compound & system & functional & remark & upper limit of log10 k∞ (k∞ in s⁻¹) at 200 °C & upper limit of log10 k∞ (k∞ in s⁻¹) at 300 °C & upper limit of log10 k∞ (k∞ in s⁻¹) at 400 °C \\
\hline
gas-phase reaction ZnMe(SiH3) → Zn(SiH3) + Me & - & a collision-limit estimate on PBE0-D3(BJ) & not checked against measurements & -13.8 & -8.3 & -4.4 \\
the gas-phase reaction Ga(dmae)3 → Ga(dmae)2 + dmae & dmae: 2-dimethylaminoethoxo & a collision-limit estimate on r²SCAN-D4//PBE0-D3(BJ) & not checked against measurements & -17.9 & -11.0 & -6.2 \\
the gas-phase reaction Hf(NMe2) → Hf + NMe2 & - & a collision-limit estimate on ωB97M(2)//PBE0-D3(BJ) & not checked against measurements; spin-orbit coupling is treated only roughly & -22.3 & -15.5 & -10.8 \\
gas-phase reaction InMe2F → InMeF + Me & - & a collision-limit estimate on CCSD(T)//PBE0-D3(BJ) & not checked against measurements & -10.6 & -5.6 & -2.1 \\
gas-phase reaction Hf(SiH3)(OMe)3 → Hf(SiH3)(OMe)2 + OMe & - & a collision-limit estimate on r²SCAN-D4//PBE0-D3(BJ) & not checked against measurements & -35.4 & -25.8 & -19.0 \\
the gas-phase reaction TeMe(NCO) → TeMe + NCO & - & a collision-limit estimate on CCSD(T)//PBE0-D3(BJ) & not checked against measurements; spin-orbit coupling is treated only roughly & -9.9 & -5.1 & -1.7 \\
the gas-phase reaction Pt(EtCp)Me3 → PtMe3 + EtCp & - & a collision-limit estimate on ωB97M-V//PBE0-D3(BJ) & not checked against measurements & -12.4 & -6.5 & -2.4 \\
gas-phase reaction MgCp(OEt) → MgCp + OEt & - & a collision-limit estimate on PBE0-D3(BJ) & not checked against measurements & -22.3 & -15.1 & -10.1 \\
gas-phase reaction SnCl3(NHiPr) → SnCl3 + NHiPr & - & a collision-limit estimate on CCSD(T)//PBE0-D3(BJ) & not checked against measurements & -11.7 & -6.1 & -2.2 \\
gas-phase reaction InMe2(hfac) → InMe2 + hfac & hfac: hexafluoroacetylacetonato & a collision-limit estimate on PBE0-D3(BJ) & not checked against measurements & -26.0 & -17.9 & -12.2 \\
gas-phase reaction GeMe3(acac) → GeMe2(acac) + Me & acac: acetylacetonato & a collision-limit estimate on r²SCAN-D4//PBE0-D3(BJ) & not checked against measurements & -5.8 & -1.7 & 1.2 \\
gas-phase reaction Ti(MeCp)Et3 → Ti(MeCp)Et2 + Et & - & a collision-limit estimate on r²SCAN-D4//PBE0-D3(BJ) & not checked against measurements & -3.6 & 0.4 & 3.2 \\
the gas-phase reaction MoO(OMe)4 → MoO(OMe)3 + OMe & - & a collision-limit estimate on ωB97M(2)//PBE0-D3(BJ) & not checked against measurements & -11.0 & -5.5 & -1.8 \\
the gas-phase reaction VOCl3 → VCl3 + O & - & a collision-limit estimate on ωB97M-V//PBE0-D3(BJ) & not checked against measurements; unsure, as CCSD(T) disagrees & -35.7 & -26.3 & -19.8 \\
gas-phase reaction InF(OH)2 → In(OH)2 + F & - & a collision-limit estimate on PBE0-D3(BJ) & not checked against measurements & -30.6 & -22.3 & -16.4 \\
gas-phase reaction WOF4(py) → WOF4 + pyridine & py: pyridine & a collision-limit estimate on ωB97M(2)//PBE0-D3(BJ) & not checked against measurements & 5.3 & 7.6 & 9.2 \\
gas-phase reaction ZrCl(OMe)3 → ZrCl(OMe)2 + OMe & - & a collision-limit estimate on ωB97M-V//PBE0-D3(BJ) & not checked against measurements & -31.9 & -22.8 & -16.4 \\
the gas-phase reaction Si(OEt)4 → Si(OEt)3 + OEt & - & a collision-limit estimate on CCSD(T)//PBE0-D3(BJ) & not checked against measurements & -36.4 & -26.2 & -19.1 \\
gas-phase reaction S(NEtMe)2 → S(NEtMe) + NEtMe & - & a collision-limit estimate on PBE0-D3(BJ) & not checked against measurements & -0.1 & 3.5 & 6.0 \\
gas-phase reaction RuCpCl(CO)2 → RuCp(CO)2 + Cl & - & a collision-limit estimate on ωB97M-V//PBE0-D3(BJ) & not checked against measurements & -19.1 & -12.8 & -8.3 \\
gas-phase reaction GeMe3(nPr) → GeMe3 + nPr & - & a collision-limit estimate on PBE0-D3(BJ) & not checked against measurements & -14.5 & -8.4 & -4.2 \\
gas-phase reaction TaCl4(OtBu) → TaCl4 + OtBu & - & a collision-limit estimate on CCSD(T)//PBE0-D3(BJ) & not checked against measurements & -26.9 & -18.8 & -13.1 \\
gas-phase reaction SeMe → Se + Me & - & a collision-limit estimate on ωB97M(2)//PBE0-D3(BJ) & not checked against measurements & -13.3 & -8.2 & -4.6 \\
gas-phase reaction [GaCl2I]2 → 2 GaCl2I & - & a collision-limit estimate on PBE0-D3(BJ) & not checked against measurements & 8.9 & 10.7 & 12.0 \\